Crystal, Symmetry, System, Theory, Remark, Result
aluminum (Al), Fm-3m, "pair of N atoms occupying interstitial sites, 108-site supercell, N–N distance 3.20 Å, no shared host neighbors, each N coordinated by 4 Al", r²SCAN, -, change in total relaxation volume on association of the two defects -0.9 Å3; maximum host-atom displacement 0.17 Å; N Bader charge -2.46 e; nearest N–Al separation 1.85 Å
surface reaction CH3NHC_ads → CH2NHC_ads + H_ads on single-crystal Ru(10-11), -, -, optB88-vdW//rev-vdW-DF2, the same calculation in rev-vdW-DF2 missed its lab check, E_a from the adsorbed reactant 0.87 eV
otherwise H-covered Si(001)-2×1, -, "band of the symmetric Si-H stretch of SiH3 bonded to Si (one mode per cell) at the reacting site after the step Si2H6(g) → SiH3* + SiH3* (at the two atoms of one dimer (bare Si and bare Ge)), 2.4 nm² cell", GGA-PBEsol, the product may have lower forms, mean internuclear distance r of the bonds taking part in the stretch 1.500 Å
amorphous Si40O70 cell representing SiOₓ at x = 1.75, -, "reaction Si-Si + HF → Si-F + H-Si of one molecule with one Si-Si bond, at one 2.35 Å bond picked for a low product, with the attacked Si bonded to 3 O and 1 Si, and the leaving Si to 3 O and 1 Si at angles of 106°, 111° and 113° to the bond, at the transition state", r²SCAN+rVV10, the glass is a bond-switching model; other bonds change too, net charge on the attacked Si by Bader partitioning 3.10 e; q_Bader(leaving Si) 2.87 e; Bader charge on the F atom of the molecule -0.73 e; Bader charge of the transferred hydrogen -0.41 e